DFT results

* RuSbO4 in #13: r²SCAN hole effective mass along [010] 1.2 m0, m*h (∥ [10−1]) 2.4 m0, mh* at 7° from [101] 9.2 m0
* B-Ta2O5: r²SCAN hole effective mass along [010] 2.2 m0, hole mass 5° off the c-axis 4.8 m0, valence-band hole effective mass at an angle of 5° to the reciprocal axis a* 12 m0
* K2Ag2PuTe4 in C2/m: r2SCAN+rVV10 hole effective mass along [010] 0.41 m0, hole band mass in a direction inclined at 5° to [100] 2.2 m0, m* of holes at 5° from the normal to (001) 6.1 m0
* GaBaSb3 in #9: r2SCAN+rVV10 mh* at 2° from [10−1] 0.35 m0, hole effective mass along [010] 0.51 m0, m*h (∥ [101]) 1.3 m0
* anti-CdCl2-type Cs2O in R-3m: r2SCAN+rVV10 hole eff. mass (ab plane) 3.0 m0, hole effective mass along the c axis 2.9 m0
* InTl2Rb3Cl6 in #12: r2SCAN+rVV10 hole effective mass along [010] 4.3 m0, hole effective mass along the c axis 6.5 m0
* RbAg2MnCl8 in P-1: r2SCAN+U+rVV10 m*h (∥ [10−1]) 1.3 m0, hole effective mass mh* at 5° from the b* axis 47 m0
* Al2BaAs2 in #14: r2SCAN+rVV10 m* of holes at 11° from the normal to (001) 0.59 m0, hole effective mass along [010] 0.71 m0, hole band mass in a direction inclined at 11° to [100] 1.1 m0
* Cs2PbSe2O6 in #166: r²SCAN hole eff. mass (ab plane) 2.4 m0, hole effective mass along the c axis 35 m0
* GdLaCs2O4 in #164: r²SCAN hole eff. mass (ab plane) 12 m0
* Er2PbS4 in #62: r²SCAN hole effective mass along [010] 1.4 m0, hole effective mass along the c axis 1.7 m0, effective hole mass parallel to a 2.7 m0
* BaTm2Te4 in Pnma: r2SCAN+rVV10 effective hole mass parallel to a 0.23 m0, hole effective mass along the c axis 0.91 m0, hole effective mass along [010] 1.5 m0
* Ti2MgCaO6 in #15: r²SCAN valence-band hole effective mass at an angle of 10° to the reciprocal axis a* 2.1 m0, hole effective mass along [010] 6.8 m0, hole mass 10° off the c-axis 11 m0
* PbRaBr4 in #123: r2SCAN+rVV10 hole eff. mass (ab plane) 0.94 m0, hole effective mass along the c axis 3.9 m0
* HfAg2F6 in #189: r²SCAN hole eff. mass (ab plane) 8.9 m0, hole effective mass along the c axis 47 m0
* AuK5O2I2 in #55: r2SCAN+rVV10 effective hole mass parallel to a 3.5 m0, hole effective mass along the c axis 12 m0, hole effective mass along [010] 22 m0
* NaMoS2O8 in #147: r2SCAN+U hole eff. mass (ab plane) 23 m0
* C9H11N3O2S in #2: r2SCAN+rVV10 mh* at 12° from [10−1] 2.7 m0, hole mass mh at 4° off the b-axis 14 m0, mh* at 26° from [101] 20 m0
* PbTl6Cl8 in #148: r2SCAN+rVV10 hole eff. mass (ab plane) 1.9 m0, hole effective mass along the c axis 2.1 m0
* VO2 in #2: r2SCAN+U valence-band hole effective mass at an angle of 22° to the reciprocal axis a* 3.6 m0, mh* at 3° from [01−1] 7.6 m0, mh* at 12° from [111] 20 m0
* HgNa2K2P2 in #166: r2SCAN+rVV10 hole eff. mass (ab plane) 3.5 m0, hole effective mass along the c axis 3.2 m0
* LaS2H2Br in #11: r²SCAN hole effective mass along [010] 0.60 m0, mh* at 3° from [10−1] 1.2 m0, mh* at 4° from [101] 1.6 m0
* BaAs in #12: r2SCAN+rVV10 hole effective mass along [010] 0.14 m0, hole mass 20° off the c-axis 0.38 m0, valence-band hole effective mass at an angle of 20° to the reciprocal axis a* 1.0 m0
* Ti2P2O12S in #9: r²SCAN hole mass 12° off the c-axis 2.3 m0, hole effective mass along [010] 3.1 m0, valence-band hole effective mass at an angle of 12° to the reciprocal axis a* 13 m0